First-principles data

| formula | space group | system | theory | work function [eV] |
|---|---|---|---|---|
| NbTa(212) surface | P42/mmc | - | r2SCAN | 3.77 |
| Ir4Sb3Sn(102) surface | Pmmn | - | r2SCAN | 4.76 |
| InPt3Sn5(010) surface | Imm2 | - | r2SCAN+rVV10 | 4.70 |
| Zr2Ge2SbTe | P4/nmm | (112) surface | r2SCAN | 4.31 |
| La3BC2N | Cmcm | (201) surface | PBEsol | 2.17 |
| AlCa2Cu2(100) surface | Immm | - | r2SCAN | 2.18 |
| CPaSi2V2(112) surface | I4/mmm | - | r2SCAN | 4.06 |
| Al2Co2Ge(10-10) surface | P-3m1 | spin-paired calculation | r2SCAN | 4.68 |